Formula  Symmetry  System  Functional  Work function φ [eV]
ScRhCuAl  F-43m  (110) facet, 8.7-Å-thick slab  DFT-PBEsol  3.99